Calculated properties

With DFT-LDA, we obtain for silver-site gold in AgZr2Se4 [No. 141] (1 of 4 replaced) a density of states within about 0.4 eV of the Fermi energy of 0.451 states/eV per atom.
Calculations on neutral chromium on the niobium site in Fe3CrNb2 [No. 166] (simulation box of 24 atoms) with DFT (PBEsol) yield a density of states within about 0.4 eV of the Fermi energy of 1.322 states/eV per atom, a spin polarisation of the electronic states near the Fermi level of -8.42 %, a M_tot per cell of 5.827 μB and a largest local spin magnetic moment μ_spin of 1.448 μB.
With optB88-vdW, we obtain for TaSi4C5 [P3m1] a density of states within about 0.4 eV of the Fermi energy of 0.202 states/eV per atom.
Calculations on niobium-site manganese in A15 AuNb3 (1 of 24 replaced) with DFT (PBEsol) yield a density of states within about 0.4 eV of the Fermi energy of 1.125 states/eV per atom, a spin polarisation of the electronic states near the Fermi level of -2.62 %, a M_tot per cell of 3.196 μB and a largest local spin magnetic moment μ_spin of 2.773 μB.
With r2SCAN meta-GGA, we obtain for Y2MgN [No. 194] a density of states within about 0.4 eV of the Fermi energy of 0.824 states/eV per atom.
Calculations on nitrogen-site phosphorus (site 1 of 3) in Hf6CN5 [No. 148] (1 of 20 replaced) with mTASK yield a density of states within about 0.4 eV of the Fermi energy of 0.185 states/eV per atom.
With r2SCAN+SOC, we obtain for TaMoC2 [P-3m1] a density of states within about 0.4 eV of the Fermi energy of 0.571 states/eV per atom.
With HSE06 hybrid DFT, we obtain for yttrium-site scandium (16-fold site) in Zn2Cu7Y3 [No. 12] (1 of 9 replaced) a density of states within about 0.4 eV of the Fermi energy of 0.454 states/eV per atom.
With r2SCAN meta-GGA, we obtain for AgAuLa2Mg4 [No. 38] a density of states within about 0.4 eV of the Fermi energy of 0.594 states/eV per atom.
Calculations on Mo2W2Cr9 [R3m] with r2SCAN-L yield a density of states within about 0.4 eV of the Fermi energy of 1.151 states/eV per atom.
Calculations on Ge10Si5C [No. 1] with r2SCAN meta-GGA yield a density of states within about 0.4 eV of the Fermi energy of 0.048 states/eV per atom.
Calculations on Pd substituting for Cu in Rh2PtCuAl8 [C222] (1 in 4) with DFT (PBEsol) yield a density of states within about 0.4 eV of the Fermi energy of 0.413 states/eV per atom.
With r2SCAN+rVV10, we obtain for a neutral Nb vacancy (next to 12 Co, 1 Nb and 3 Ta) in TaNb2WCo8 [P3m1] (36-atom cell) a density of states within about 0.4 eV of the Fermi energy of 1.062 states/eV per atom, a spin polarisation of the electronic states near the Fermi level of -25.06 %, a M_tot per cell of 38.13 μB and a largest local spin magnetic moment μ_spin of 1.710 μB.
Calculations on silicon-site beryllium in Co3Si [No. 194] (1 of 6 replaced) with r2SCAN+rVV10 (remark: doubtful: the cells may be in different spin or electronic states, so their differences needn't come from the stated change) yield a density of states within about 0.4 eV of the Fermi energy of 0.911 states/eV per atom and a M_tot per cell of 24.17 μB.
Calculations on neutral sulfur on the tin site in a sheet of Sn2NbS6 (simulation box of 27 atoms) with optB88-vdW yield a density of states within about 0.4 eV of the Fermi energy of 0.287 states/eV per atom.
Calculations on a neutral indium-site vacancy (11-fold site) in In5CoHf [No. 123] (simulation box of 28 atoms) with r2SCAN meta-GGA yield a density of states within about 0.4 eV of the Fermi energy of 0.420 states/eV per atom.
Calculations on Ti3Mo2Co [P4/mmm] with DFT (PBEsol) yield a density of states within about 0.4 eV of the Fermi energy of 1.091 states/eV per atom, a spin polarisation of the electronic states near the Fermi level of -0.50 % and a largest local spin magnetic moment μ_spin of 0.203 μB.
Calculations on hafnium-site zirconium (3-fold site) in ordered Hf2BiSb0.5P0.5 [No. 164] (doped with 25% zirconium) with HSE06 hybrid DFT yield a density of states within about 0.4 eV of the Fermi energy of 0.245 states/eV per atom.
Calculations on NiCo3 [No. 139] with r2SCAN+rVV10 yield a density of states within about 0.4 eV of the Fermi energy of 0.815 states/eV per atom, a spin polarisation of the electronic states near the Fermi level of -68.01 % and a largest local spin magnetic moment μ_spin of 1.978 μB.
With HSE06 hybrid DFT, we obtain for AlIr4Sr2Ge3 [No. 115] a density of states within about 0.4 eV of the Fermi energy of 0.342 states/eV per atom.
Calculations on a neutral aluminum-site vacancy (8-fold site) in Al4CoRh3 [No. 123] (simulation box of 32 atoms) with HSE06 hybrid DFT yield a density of states within about 0.4 eV of the Fermi energy of 0.180 states/eV per atom, a spin polarisation of the electronic states near the Fermi level of 13.34 %, a M_tot per cell of 2.67 μB and a largest local spin magnetic moment μ_spin of 1.220 μB.
With DFT-LDA, we obtain for palladium-site antimony (10-fold site) in Pd3S [No. 63] (doped with 2.08% antimony) (remark: doubtful: the average over energy may be far from the value at the Fermi level itself, and can even change the other way) a density of states within about 0.4 eV of the Fermi energy of 0.563 states/eV per atom.
Calculations on H substituting for O in IrO2 [Pa-3] (1 in 16) with DFT (PBEsol) yield a density of states within about 0.4 eV of the Fermi energy of 0.585 states/eV per atom.
With AM05, we obtain for carbon-site silicon in Nb3TiCN3 [No. 221] (1 of 4 replaced) a density of states within about 0.4 eV of the Fermi energy of 0.452 states/eV per atom.
With DFT (PBEsol), we obtain for gold-site gallium (8-fold site) in Au5MnY3 [No. 148] (1 of 20 replaced) a density of states within about 0.4 eV of the Fermi energy of 0.612 states/eV per atom, a spin polarisation of the electronic states near the Fermi level of -10.61 %, a M_tot per cell of 15.74 μB and a largest local spin magnetic moment μ_spin of 3.919 μB.
Calculations on Al3Pd4La [No. 12] with r2SCAN meta-GGA yield a density of states within about 0.4 eV of the Fermi energy of 0.442 states/eV per atom.
With DFT-LDA, we obtain for manganese-site rhenium in MnCrV3 [No. 15] (1 of 6 replaced) a density of states within about 0.4 eV of the Fermi energy of 0.786 states/eV per atom.
Calculations on indium-site lead (6-fold site) in BiIn2Se4 [No. 74] (1 of 8 replaced) with HSEsol yield a density of states within about 0.4 eV of the Fermi energy of 0.161 states/eV per atom.
Calculations on a neutral titanium-site vacancy (site 1 of 3) in Nb3Ti3Hf2C4 [No. 156] (simulation box of 48 atoms) with DFT (PBEsol) yield a density of states within about 0.4 eV of the Fermi energy of 0.618 states/eV per atom.
With HSE06+D3(BJ), we obtain for a neutral sulfur-site vacancy in SnHfS2Te2 [No. 164] (simulation box of 24 atoms) a density of states within about 0.4 eV of the Fermi energy of 0.145 states/eV per atom.
With optB88-vdW, we obtain for 4H(a)-tantalum diselenide a density of states within about 0.4 eV of the Fermi energy of 0.678 states/eV per atom.
With N12, we obtain for germanium-site aluminum in skutterudite Pt4SrGe12 (1 of 24 replaced) a density of states within about 0.4 eV of the Fermi energy of 0.471 states/eV per atom.